Compound; Space group; System; Functional; Remark; Result
TiCr₂Te₅S; Cm; -; r2SCAN+rVV10; doubtful: it includes the strain energy of another functional's geometry; energy of mixing from TiCr2Te6 and TiCr2S6 in the C2/m structure -2.105 meV/atom
HfTi₅Ga₆; Immm; V_Ti⁰ center (site 1 of 3), 36-atom supercell, elemental reference states; DFT (r2SCAN); -; formation energy 1.8 eV
ordered Cd₀.₂₅Hg₀.₇₅Te; P4̄m2; Zn_Hg center (site 2 of 2), 1-in-12 replacement; PET-OMAD-S+D3(BJ) (machine-learned potential); -; substitution energy -0.5 eV
NbNiSi; Pnma; (001) face, 10.5 Å thick film; DFT (r2SCAN); -; surface energy 2.9 J/m2